DFT results

Boltzmann equation in r2SCAN predicts that Mg₂W₃O₈ (space group P6₃mc, hexagonal) (temperature: 300) has a r²SCAN-calculated mean κ_ph at 300 K of 19.8 W m-1 K-1, a smallest principal value of the lattice thermal conductivity tensor at 300 K from the Boltzmann transport equation with r²SCAN of 11.37 W m-1 K-1, a ratio of maximum to minimum directional lattice thermal conductivity at 300 K from the Boltzmann transport equation with the r2SCAN functional of 2.12, a mean relative phonon linewidth at 300 K (BTE, r2SCAN) of 0.72 % and a wave-like tunneling fraction of the lattice thermal conductivity at 300 K from the Boltzmann transport equation with r2SCAN of 1.29 %.
Boltzmann equation in the hybrid HSE06 gives B3 magnesium telluride (temperature: 300) an average κ_L at 300 K (HSE06, BTE) of 17.78 W m-1 K-1, a lattice thermal conductivity along the least conductive direction at 300 K (BTE, HSE06) of 17.78 W m-1 K-1, a ratio of maximum to minimum directional lattice thermal conductivity at 300 K from the Boltzmann transport equation with HSE06 of 1.00, a mean ratio of phonon linewidth to phonon frequency at 300 K from the Boltzmann equation with HSE06 force constants of 0.84 % and a coherence fraction κ_C/κ_L at 300 K (HSE06, BTE) of 0.66 %.
DFT-r2SCAN gives CrB₃ (space group R3̄m, rhombohedral) a theoretical density of 4.76 g cm⁻³, an energy relative to competing phases of 62 meV/atom, an energy of cohesion of 5.75 eV/atom and a density of states at the Fermi energy of 0.34 per eV per atom.
Boltzmann equation in r2SCAN, with Co's mass set to 65.4 gives Be₃CoSe₄ (space group P4̄3m, cubic) (temperature: 300, mass of: Co, mass: 65.4) a r²SCAN BTE mode-averaged phonon linewidth normalized by frequency at 300 K with mass substitution on one element of 0.38 %, a wave-like tunneling fraction of the lattice thermal conductivity at 300 K from the Boltzmann transport equation in r2SCAN with the mass of one element altered of 0.61 %, a four-phonon scattering fraction for heat-carrying modes at 300 K from the Boltzmann transport equation with r2SCAN and an altered atomic mass for one element of 5.9 % and a Λ_50 at 300 K (phonon BTE, r2SCAN, mass of one element changed) of 143.0 nm.
DFT-r2SCAN gives MgZnS₂ (space group I4̄2d, tetragonal) a bulk modulus B_0 of 68 GPa.
DFT-r2SCAN gives Ga₄OSe₄ (space group R3̄m, rhombohedral) a calculated minimum vertical gap between the valence and conduction bands of 1.92 eV.
DFT-r2SCAN predicts that YMg₉ (space group P6̄m2, hexagonal) has a highest zone-centre vibrational wavenumber excluding the longitudinal-optical (LO) shift of 265 cm^-1, a frequency of the lowest-lying optical mode of 35 cm^-1 and a vibrational frequency of yttrium moving in phase with its own copies of 70 cm^-1.
DFT-r2SCAN gives HfSn(BO₃)₂ (space group P1̄, triclinic) an E_form of -2.65 eV/atom.
r2SCAN+rVV10 predicts that ZrTiN₂ (space group R3̄m, rhombohedral) has a plasma frequency anisotropy ω_p,mid/ω_p,max along the principal axes of 0.96, a fraction of incident solar radiation absorbed by a flat surface of 20 %, a visible light transmittance of a film 10 nm thick of 67 %, a −Re(ε)/Im(ε) at a wavelength of 1550 nm of 4.64, a reflectance R at λ = 1550 nm of 96 % and a variation of reflectance R with polarisation at 1550 nm of 1 points.
Boltzmann equation in r2SCAN+U gives cupric oxide (space group P4₂/mmc, tetragonal) (temperature: 300) (remark: without scattering by spins) a κ_l,avg at T = 300 K from r²SCAN+U of 56.9 W m-1 K-1, a κ_lat along the lowest-conductivity axis (T = 300 K, BTE, r²SCAN+U) of 32.54 W m-1 K-1 and a ratio of maximum to minimum directional lattice thermal conductivity at 300 K from the Boltzmann transport equation with r2SCAN+U of 2.12. In experiments on CuO (C2/c), the thermal conductivity is 17.7 W/(m K) (ceramic, 310.9 K).
DFT-HSE06 gives PbZrMoO₆ (space group R3m, rhombohedral) a calculated band gap of 3.17 eV.
DFT-HSE06 gives zinc nitride (space group C2/m, monoclinic) a cell volume per atom of 12.5 Å³ per atom.
r2SCAN+U gives molybdenum(III) oxide (space group R3̄c, rhombohedral) a spin-spiral stabilization energy relative to the most stable collinear configuration of 0.0 meV per magnetic atom, a twist rate of the spin spiral of 0 ° per nm, an angular deviation δθ from collinearity for the nearest twisted spin pair in the magnetic spiral of 0.00 deg and a relative reduction in the energy cost of a spin twist due to competing magnetic couplings of 0.00 %.
DFT-HSE06 predicts that NaNbO2 (space group P63/mmc) has an E_form of -2.32 eV/atom.
DFT-PBEsol predicts that Hf₂ZrMoO (space group P4/mmm, tetragonal) has a shear modulus of elasticity of 74 GPa and an E of 196 GPa.
G₀W₀@r2SCAN gives AuScS₂ (space group R3̄m, rhombohedral) a G₀W₀ valence-band complexity factor of 1.0, a G0W0 hole effective mass along the lightest direction of 0.45 m0, a m_h* (G0W0, heaviest direction) of 0.74 m0, an assured N_v*K* for holes from single-shot GW of 1.0 and an assured DOS mass m_d* for holes from G₀W₀ of 0.59 m0.
DFT-r2SCAN gives Ta3C2N (space group P63/mmc) a theoretical density of 14.51 g cm⁻³, an energy relative to competing phases of 107 meV/atom, an energy of cohesion of 8.12 eV/atom and a density of states at the Fermi energy of 0.36 per eV per atom.
r2SCAN with the coupling to phonons gives B₄CN₂ (space group Imma, orthorhombic) an electronic heat capacity coefficient γ_el (r2SCAN functional) of 1.48 mJ/(mol K²).
Boltzmann equation in r2SCAN+rVV10 gives Ga₄SnSb₂Te (space group I4̄2m, tetragonal) a wave-like tunneling fraction of the lattice thermal conductivity at 300 K from the Boltzmann transport equation with r2SCAN of 1.04 %, a ratio of maximum to minimum directional lattice thermal conductivity at 300 K from the Boltzmann transport equation with the r2SCAN functional of 1.11, a smallest principal value of the lattice thermal conductivity tensor at 300 K from the Boltzmann transport equation with r²SCAN of 13.39 W m-1 K-1, a mean relative phonon linewidth at 300 K (BTE, r2SCAN) of 0.74 % and an isotropic average of the lattice thermal conductivity tensor at 300 K (Boltzmann transport, r2SCAN meta-GGA) of 14.39 W m-1 K-1.
r2SCAN with the coupling to phonons gives Ba₂Ni₂Cu (space group P3̄m1, trigonal) (spin-orbit: if heavy) a Sommerfeld coefficient γ (r2SCAN, SOC-corrected where applicable) of 7.88 mJ/(mol K²).
DFT (LDA) predicts that vanadium disulfide (space group I4̄2d, tetragonal) has a TDDFT reflectance at 58.4 nm of 9.6 %, a TDDFT reflectance at 30.4 nm of 0.06 %, an absorption length at 58.4 nm (TDDFT) of 15.6 nm and an absorption length at 30.4 nm (TDDFT) of 110.2 nm.
r2SCAN, with independent particles predicts that Ni₅Zn₃ (space group Cmmm, orthorhombic) has a film k at 365 nm of 2.11 and a film refractive index at 365 nm of 1.99.
r2SCAN+rVV10 predicts that Sr₇LaBi₆Br₂ (space group Fm3̄m, cubic) has a bulk modulus B_0 of 34 GPa.
r2SCAN+rVV10, from the Fermi surface predicts that Sr₃Ge₂P₂ (space group P2₁/m, monoclinic) has an average plasma frequency of 1.95 eV.
DFT-HSE06 gives β-strontium orthosilicate (space group P2₁/c, monoclinic) (temperature: 300) a c-axis lattice thermal conductivity at 300 K from the Boltzmann transport equation with HSE06 of 1.46 W m-1 K-1.
r2SCAN+rVV10 gives Sr₃Hf₂S₇ (space group Pnma, orthorhombic) (spin polarisation off) a cell volume per atom of 24.7 Å³ per atom.
DFT-r2SCAN gives Ga₂AlN₃ (space group P3m1, trigonal) (temperature: 300) a lattice contribution to the c-axis thermal conductivity at 300 K from Boltzmann transport theory at the r2SCAN level of 54.18 W m-1 K-1 and a r2SCAN isotope effect P = (κ_pure − κ_nat)/κ_nat on the lattice thermal conductivity at 300 K of 18.1 %.
DFT-r2SCAN predicts that the (0001) face of Tc₃H (space group R3̄c, rhombohedral) has an E_surf of 2.34 J m⁻².
DFT-HSE06 predicts that BeGaAsTe (space group P3m1) has a minimum direct CB1–CB2 splitting near the CBM (HSE06, up to 5 eV) of 2.25 eV.
DFT-HSE06 predicts that Sc₂PtAuSnSb (space group Pmm2, orthorhombic) has a calculated band gap of 0.49 eV.
DFT-r2SCAN predicts that Be5CO5 (space group Cm) has a shear modulus of elasticity of 154 GPa and an E of 364 GPa.
DFT-r2SCAN predicts that TiNb₂Cu (space group P4/nmm, tetragonal) has an E_form of -0.04 eV/atom.